Simulation summary

Formula & Symmetry & Case & Theory & Remark & Result \\
\hline
monoclinic Ni$_{5}$Fe$_{3}$ & P2/m & - & HSE06 & - & ΔE$_{f}$ -0.17 eV per atom \\
YCuSSe & Cmm2 & - & HSE06 & - & minimum optical phonon frequency ω$_{min}$ at the Γ point (imaginary modes negative) 32.84 cm^-1 \\
orthorhombic Cu$_{3}$Mg$_{5}$ & Cmmm & - & r2SCAN+SOC & - & density of states N(E) averaged over approximately E$_{F}$ ± 0.2 eV 0.280 states/eV per atom \\
tetragonal SnCa$_{4}$Te$_{5}$ & I4/mmm & - & PBEsol & - & minimum optical phonon frequency ω$_{min}$ at the Γ point (imaginary modes negative) 30.27 cm^-1 \\
triclinic SnGe$_{7}$Si$_{4}$ & P1 & -1.6% isotropic strain within the (001) plane & PBEsol & - & minimum optical phonon frequency ω$_{min}$ at the Γ point (imaginary modes negative) 59.78 cm^-1 \\
rhombohedral Rh$_{3}$CuLi$_{2}$S$_{6}$ & R$\bar{3}$ & - & r2SCAN & doubtful: the cell and its end members may not have kept one structure & formation energy referenced to the P$\bar{3}$m1 phases of LiRhS$_{2}$ and CuRhS$_{2}$ 2.593 meV atom⁻¹ \\
In5N2AsSb2 & Cm & - & HSE06 & - & density of states N(E) averaged over approximately E$_{F}$ ± 0.2 eV 0.101 states/eV per atom \\
tetragonal PdZr$_{2}$Sb$_{3}$ & P$\bar{4}$m2 & - & PET-OMat-S (machine-learned potential) & - & cell volume per atom 22.7 Å3/atom \\
orthorhombic InAuNiPd & Pmmm & - & HSE06 & - & calculated VBM–CBM gap 0.00 eV \\
orthorhombic AuHf$_{2}$B$_{2}$ & Cmmm & - & HSE06 & doubtful: it includes the strain energy of another functional's geometry & ΔE$_{f}$ -0.79 eV per atom \\
cubic PtRu$_{3}$ & Pm$\bar{3}$m & - & r2SCAN+SOC & - & density of states N(E) averaged over approximately E$_{F}$ ± 0.2 eV 0.987 states/eV per atom \\
tetragonal GaRhLa$_{2}$ & P4/mmm & - & PBEsol & without LO-TO splitting & ω$_{max}$(Γ) 134 cm^-1 \\